Computed values

When Ti2NbWCo8 (Pmm2, orthorhombic) (-1% biaxial strain in the (010) plane) is calculated with GGA-PBEsol (remark: doubtful), the E_strained − E_unstrained is 3.932 meV/atom.
When BaTe3 (P-42_1m, tetragonal) (+2.4% uniaxial strain along [100]) is calculated with PET-OMat-S (machine-learned potential), the E_strained − E_unstrained is 1.316 meV/atom and the uniaxial stress (tension positive) is 0.519 GPa.
We ran MACE-MPA-0+D3(BJ) (machine-learned potential) on Si3Ge3N8 (Pm, monoclinic) (+2.25% biaxial strain in the (010) plane, other dimensions held) and found that its E_strained − E_unstrained is 18.00 meV/atom and its mean biaxial stress (tension positive) is 10.51 GPa.
We ran SevenNet-l3i5 (machine-learned potential) on Ta2TiCo9 (P-3m1, trigonal) (+2.4% uniaxial strain along [0001]) and found that its E_strained − E_unstrained is 5.009 meV/atom and its uniaxial stress (tension positive) is 5.458 GPa.
When GeSi3 (Fmm2, orthorhombic) (-1.5% uniaxial strain along [001]) is calculated with SevenNet-l3i5 (machine-learned potential), the E_strained − E_unstrained is 1.179 meV/atom and the uniaxial stress (tension positive) is -1.116 GPa.
When Al4P3As (Cm, monoclinic) (+3.6% biaxial strain in the (001) plane, other dimensions held) is calculated with MACE-MPA-0 (machine-learned potential), the E_strained − E_unstrained is 34.83 meV/atom and the mean biaxial stress (tension positive) is 6.760 GPa.
When ZnSiN2 (R-3m, rhombohedral) (+3.6% shear strain between [0001] and [11-20]) is calculated with SevenNet-0 (machine-learned potential), the E_strained − E_unstrained is -0.410 meV/atom and the shear stress σs is -0.303 GPa.
We ran PET-OMat-S (machine-learned potential) on alpha-Fe (+1.5% biaxial strain in the (111) plane) and found that its E_strained − E_unstrained is 4.583 meV/atom and its mean biaxial stress (tension positive) is 4.202 GPa.
We ran GFN1-xTB (tight binding) on 3R-MoS2 (R3m) (+0.75% biaxial strain in the (0001) plane) (remark: doubtful: it relaxed to a cell whose proportions differ from the given one's by over 8%) and found that its E_strained − E_unstrained is 1.186 meV/atom and its mean biaxial stress (tension positive) is 1.395 GPa.
We ran GGA-PBEsol on CoB (Pnma, orthorhombic) (-2.25% biaxial strain in the (001) plane) and found that its E_strained − E_unstrained is 13.49 meV/atom and its mean biaxial stress (tension positive) is -13.15 GPa.
We ran Vashishta (force field) on SiO2 (P6222) (-2.4% uniaxial strain along [1-100]) and found that its E_strained − E_unstrained is 1.651 meV/atom and its uniaxial stress (tension positive) is -1.608 GPa.
When LiCl (P63mc) (+0.8% uniaxial strain along [0001]) is calculated with GGA-PBE, the E_strained − E_unstrained is 0.089 meV/atom and the uniaxial stress (tension positive) is 0.226 GPa.